Calculated properties

compound & symmetry & system & functional & remark & result \\
\hline
rhombohedral GeSbTe$_3$ & R3m & - & rev-vdW-DF2 & - & average volume per atom 30 A^3/atom \\
orthorhombic Mg$_3$P$_2$O$_8$ & Cmce & +2% biaxial strain parallel to (001), zero out-of-plane strain & PBEsol & - & total energy per atom referenced to zero strain 5.996 meV per atom; average in-plane stress (σ$_{xx}$ + σ$_{yy}$)/2 (tensile > 0) 5.082 GPa \\
triclinic Si$_3$H$_{10}$Cl$_2$N$_2$O$_4$ & P$\bar{1}$ & - & TASK & doubtful & effective mass of electrons 1.45 m₀ \\
monoclinic Mg$_2$VTaN$_4$ & P2/m & - & BEEF-vdW & doubtful: it includes the strain energy of another functional's geometry & formation energy per atom -1.0 eV per atom \\